First-principles data

zinc-blende silicon carbide, -1.5% uniaxial strain along [001], other dimensions held
functional: DFT (LDA)
remark: doubtful: the result may have an error that comes from the set-up or the analysis
conduction-band effective mass: 0.30 mₑ
measured: unstrained SiC (zincblende, F-43m): electron mass 0.31 m_e

PbSnBr₂I₂ [Pm], +1.6% biaxial strain in the (001) plane
functional: rev-vdW-DF2
conduction-band effective mass: 0.42 mₑ

GeSi₃O₈ [C2], +2% biaxial strain in the (001) plane
functional: rev-vdW-DF2
conduction-band effective mass: 0.58 mₑ

Al₄PAs₃ [Amm2]
functional: DFT-PBE
conduction-band effective mass: 0.31 mₑ

InGaSSe [Pm]
functional: r2SCAN+D4
conduction-band effective mass: 0.15 mₑ

InGaAlSb₃ [Pmm2]
functional: DFT-PBEsol
remark: doubtful: the gap is so narrow that the bands may be inverted
conduction-band effective mass: 0.02 mₑ

MgGa2GeN4 [I-4]
functional: PBE+D3(BJ)
conduction-band effective mass: 0.18 mₑ

YAlGa₂N₄ [I4̄]
functional: DFT-PBEsol
conduction-band effective mass: 0.25 mₑ

GaBN₂ [P6̄m2]
functional: r2SCAN+rVV10
conduction-band effective mass: 0.85 mₑ

gray selenium, +3% biaxial strain in the (0001) plane, other dimensions held
functional: DFT (LDA)
remark: doubtful: it relaxed to a cell whose proportions differ from the given one's by over 8%
conduction-band effective mass: 0.08 mₑ

Sc₃AlN₄ [P4̄3m], +1.5% uniaxial strain along [110], other dimensions held
functional: DFT-r2SCAN
conduction-band effective mass: 0.47 mₑ

Ag₅Ti₂F₁₃ [C2/m], +1.5% biaxial strain in the (001) plane, other dimensions held
functional: DFT-PBEsol
conduction-band effective mass: 0.81 mₑ